rev-vdW-DF2 predicts that trigonal ScBN2 (P-3m1, trigonal) (remark: without LO-TO splitting) has a top optical phonon of 901 cm-1.
EAM (force field) gives beta-CoAl (+2% biaxial strain parallel to (001), zero out-of-plane strain) a lowest optical phonon at the zone centre (negative if imaginary) of 262.9 cm⁻¹.
GGA-PBE gives orthorhombic FeNiB2 (Pmn21, orthorhombic) a volume of 7.9 Å³/atom.
GGA-PBEsol gives monoclinic CoIr3Si4 (Pm, monoclinic) (at the lattice parameters of CoNi3Si4) a density of states at the Fermi level of 0.455 states/eV per atom.
SevenNet-0 (machine-learned potential) predicts that cubic perovskite BaRuO3 (Pm-3m) (+2% uniaxial strain along [111], other dimensions held) has an energy relative to the unstrained cell of 3.730 meV/atom and a uniaxial stress, positive in tension of 4.312 GPa.
GFN1-xTB (tight binding) gives Sn2GeSi2 (Imm2) (+2.4% uniaxial strain along [100]) a volume of 26.6 Å³/atom.
GGA-PBE predicts that rhombohedral MgCd2Zn2S5 (R3m, rhombohedral) (remark: without LO-TO splitting) has a top optical phonon of 371 cm-1.
r²SCAN predicts that Cu2Fe2PAs (P4mm) has a density of states within about 0.2 eV of the Fermi level of 0.687 states/eV per atom, a spin polarisation near the Fermi level of 12.08 % and a largest spin moment on one atom of 2.427 μB.
GGA-PBE predicts that hexagonal Cr2PAs (P-6m2, hexagonal) (P = 3 GPa) has a net moment of 1.04 μB/atom.
GGA-PBE predicts that hexagonal Au2AgSb (P-6m2, hexagonal) has a volume of 20.3 Å³/atom.
MACE-MPA-0 (machine-learned potential) predicts that trigonal Co5Ag2Cu (P3m1, trigonal) has a bulk modulus of 141 GPa.
GGA-PBEsol gives monoclinic LiMn2O3 (C2/c, monoclinic) (remark: not the ground state) a net moment of 1.33 μB/atom.